| Formula | Symmetry | System | Method | Remark | Result |
|---|---|---|---|---|---|
| a Zn vacancy with added H near the interface of amorphous Al2O3 on ZnO(11-20) | - | 2.3 Å into the ZnO from interface 1 | DFT (r2SCAN) | one site in one model; one charge is only metastable; the same calculation in HSE06 missed its lab check | trap energy ET − EV for the +2/+1 transition, with respect to the ZnO valence band -0.28 eV; trap energy ET − EV for the +1/0 transition, with respect to the ZnO valence band -0.29 eV |
| β-Si₃N₄(0001) with 6.0 NH₂/nm² and 6.0 NH/nm² | - | band of the Hf-N stretch of NH2 bonded to Hf (the higher in wavenumber of 2 such; one mode per cell) at the reacting site after the step N-HfCl2(NH2)* + NH3 → N-HfCl(NH2)2* + HCl (earlier: HfCl4 binds at N-H and loses Cl as HCl, then NH3 replaces the grafted group's Cl with NH2, releasing HCl), supercell cross-section 1.5 nm² | DFT (PBEsol) | the product may have lower forms | mean bond distance of the stretching bonds 2.077 Å |
| bare (100)-oriented copper surface | - | ordered monolayer of the carboxylic acid C12H25NO2 (R-COOH → RCOO* + ½ H2, R = 11-aminoundecyl), molecules packed at 4.51 per nm², 2 to a cell | BEEF-vdW on rev-vdW-DF2 geometries | this kind of calculation missed its lab check; such changes were mostly too negative | overlayer-induced change in work function ΔW -1.35 eV |
| Si dangling bond (backed by two O and one Si) with Sb in place of the Si near the interface of SiO2 on Si0.75Ge0.25(110) strained to Si | - | distance from interface 1 into the amorphous SiO₂: 1.4 Å | hybrid DFT (HSE06) | one site in one model; shallow levels aren't counted | stable charge state for EF from EV to EC in Si₀.₇₅Ge₀.₂₅ 0.00 e |
| Al(CH₃)Cl* dissociation to Al(CH₃)* + Cl* on the RuAl(110) surface exposing both Al and Ru | - | - | optB88-vdW//rev-vdW-DF2 | this method puts whole depositions too far uphill | reaction energy for separately adsorbed reactants and products -0.05 eV |
| polar orthorhombic ZrO₂ (space group Pca2_1) with 12.5% of the cations replaced by La and 6.25% by W | - | no applied stress, random alloy modelled by one Zr₂₆La₄W₂O₆₄ SQS, single-domain, axis convention: 1 the longest axis, 3 parallel to P on the fluorite-referenced branch | DFT (LDA) | not checked against measurements | elastic stiffness constant C11 309 GPa; elastic stiffness constant C22 329 GPa; elastic stiffness constant C33 339 GPa; elastic stiffness constant C23 138 GPa; elastic stiffness constant C13 121 GPa; elastic stiffness constant C12 127 GPa |
| SiC | F4̄3m | Mg_Si substitutional defect at a 90° Shockley partial with C core, Burgers vector 1/6⟨112⟩, line along ⟨110⟩, glide plane (111), core structure: glide set, with the double-period reconstruction, one defect per 12.3 Å of line | HSE06 on r2SCAN geometries | the same calculation in r2SCAN missed its lab check in Si | segregation energy from the bulk (charge state -1) to the dislocation core (charge state 0), Fermi level at mid-gap, sign chosen so that positive means attraction 1.74 eV; Eb to the dislocation (q = 0, Eb > 0 attractive) 2.05 eV; Eb to the dislocation (q = -1, Eb > 0 attractive) 1.59 eV; Eb to the dislocation (q = -2, Eb > 0 attractive) 1.10 eV |
| hydroxylated m-HfO₂(1̄11) with terminal and bridging OH coverages of 2.3 and 2.3 nm⁻² | - | O atom (bonded to C, and to 2 Hf of the surface) of intact adsorbed Cr(CO)6, adsorbate coverage of 0.76 per nm² | PBEsol ΔSCF on r2SCAN+rVV10 geometries | not checked against measurements; a bond of the surface opens; less sure, as electrons probably drifted into a level that the hole pulls down | O 1s binding energy minus that of O bonded to C in gaseous Cr(CO)₆ -3.04 eV |